According to DD-r²SCAN, Tc on In's site in bixbyite In2O3 in Ia-3 (in its lowest form at each charge) (remark: the supercell may bias an open shell's anisotropy; not checked against measurements) has a lowest eigenvalue of the elastic dipole tensor in charge state +2, with the Fermi level at the VBM (positive for lattice expansion) of -4.7 eV, an intermediate principal value of the elastic dipole tensor (positive = expansive) for charge state +2, Fermi level at the VBM of -4.2 eV and a largest principal value of the elastic dipole tensor in charge state +2 with the Fermi level at the VBM (positive for lattice expansion) of -3.9 eV.

At the hybrid DFT (HSE06) level, a vacancy of O next to interstitial H in Si2N2O in Cmc21 (in its lowest form at each charge) (remark: the supercell may bias an open shell's anisotropy; not checked against measurements) shows a lowest eigenvalue of the elastic dipole tensor in charge state -2, with the Fermi level at the VBM (positive for lattice expansion) of -6.5 eV, an intermediate principal value of the elastic dipole tensor (positive = expansive) for charge state -2, Fermi level at the VBM of 2.0 eV and a largest principal value of the elastic dipole tensor in charge state -2 with the Fermi level at the VBM (positive for lattice expansion) of 5.9 eV.

At the DD-r²SCAN level, As on Si's site next to F on C's site in 4H-SiC in P63mc (in its lowest form at each charge) (remark: not checked against measurements) shows a lowest eigenvalue of the elastic dipole tensor in charge state +2, with the Fermi level at the VBM (positive for lattice expansion) of 1.1 eV, an intermediate principal value of the elastic dipole tensor (positive = expansive) for charge state +2, Fermi level at the VBM of 8.3 eV and a largest principal value of the elastic dipole tensor in charge state +2 with the Fermi level at the VBM (positive for lattice expansion) of 22.7 eV.

According to DD-r²SCAN, the complex formed by a hydrogen interstitial and a hydrogen interstitial (Hᵢ–Hᵢ) in o-hafnia in Pca2₁, orthorhombic (charge-state-specific ground-state geometry) (remark: not checked against measurements) has a lowest eigenvalue of the elastic dipole tensor in charge state -2, with the Fermi level at the VBM (positive for lattice expansion) of -0.7 eV, an intermediate principal value of the elastic dipole tensor (positive = expansive) for charge state -2, Fermi level at the VBM of 11.3 eV and a largest principal value of the elastic dipole tensor in charge state -2 with the Fermi level at the VBM (positive for lattice expansion) of 19.7 eV.

According to hybrid DFT (HSE06), Al on Si's site next to Ga on Si's site in diamond cubic Si in Fd-3m (in its lowest form at each charge) has a lowest principal value of the force dipole tensor at defect charge q = 0 (positive when it dilates the crystal) of -1.1 eV, a middle principal value of the elastic dipole tensor Pij at q = 0 (positive = expands the crystal) of 10.6 eV and an elastic dipole tensor, max. principal value (q = 0, > 0 for expansion) of 10.6 eV.

According to hybrid DFT (HSE06), fluorine substituting for oxygen (F_O) in beta-gallium(III) oxide in C2/m, monoclinic (charge-state-specific ground-state geometry) (remark: not checked against measurements) has a lowest eigenvalue of the elastic dipole tensor in charge state +1, with the Fermi level at the VBM (positive for lattice expansion) of 0.1 eV, an intermediate principal value of the elastic dipole tensor (positive = expansive) for charge state +1, Fermi level at the VBM of 2.7 eV and a largest principal value of the elastic dipole tensor in charge state +1 with the Fermi level at the VBM (positive for lattice expansion) of 3.1 eV.

According to DD-r²SCAN, the complex formed by zirconium substituting for aluminum and the nitrogen vacancy (Zr_Al–V_N) in wurtzite aluminum nitride (charge-state-specific ground-state geometry) (remark: not checked against measurements) has a lowest eigenvalue of the elastic dipole tensor in charge state -1, with the Fermi level at the VBM (positive for lattice expansion) of 2.4 eV, an intermediate principal value of the elastic dipole tensor (positive = expansive) for charge state -1, Fermi level at the VBM of 12.9 eV and a largest principal value of the elastic dipole tensor in charge state -1 with the Fermi level at the VBM (positive for lattice expansion) of 17.5 eV.

At the DFT (r2SCAN) level, F on O's site next to Si on Zr's site in monoclinic ZrO2 in P21/c (in its lowest form at each charge) (remark: not checked against measurements) shows a lowest eigenvalue of the elastic dipole tensor in charge state +1, with the Fermi level at the VBM (positive for lattice expansion) of -11.0 eV, an intermediate principal value of the elastic dipole tensor (positive = expansive) for charge state +1, Fermi level at the VBM of -9.4 eV and a largest principal value of the elastic dipole tensor in charge state +1 with the Fermi level at the VBM (positive for lattice expansion) of 5.0 eV.